DFT results

The (100) surface of NaAlSe2 (I4/mcm) (3.8 Å film) was studied in HSE06 hybrid DFT, where its computed band gap equals 3.7 eV.
tetragonal TiBi2(101) surface (I4/mcm) (t_film = 11.2 Å) was studied in DFT (PBEsol), where its computed band gap equals 0.0 eV.